Calculated properties

Crystal, Space group, Theory, Remark, Result
BaMg2Sn2, P4/nmm, r2SCAN + SOC, "The undoped crystal's own electrons and holes change the coefficient by 10 μV/K or more up to 10²¹ per cm³ at 300 K, up to 10²¹ at 600 K and up to 10²¹ at 900 K, and the second set's often at heavier doping and lower temperature too. Those values, of which some even have their sign reversed, hang on the overlap, and on giving electrons and holes the same relaxation time. r2SCAN can close a real gap. HSE06 gives these bands no gap", "thermopower S (undoped, a direction, 900 K) -1 μV/K; Seebeck coefficient along c at zero doping and T = 300 K 12 μV/K; Seebeck coefficient along c at zero doping and T = 600 K 22 μV/K; Seebeck coefficient along c at zero doping and T = 900 K 28 μV/K"
Zr2N2S, P63/mmc, HSE06 + SOC, -, Seebeck coefficient along c at zero doping and T = 900 K 326 μV/K
Sb2Te2Se, R3m, HSE06 + SOC, -, "thermopower S (undoped, a direction, 600 K) -13 μV/K; thermopower S (undoped, a direction, 900 K) -16 μV/K"
ZrCuKS3, Cmcm, r2SCAN + SOC, "The undoped crystal's own electrons and holes change the coefficient by 10 μV/K or more up to 10¹⁹ per cm³ at 900 K, and the second set's often at heavier doping and lower temperature too. Those values hang on the gap, and on giving electrons and holes the same relaxation time. r2SCAN usually makes a gap too narrow. HSE06 gives these bands a gap of 1.49 eV", intrinsic Sbb(900 K) -64 μV/K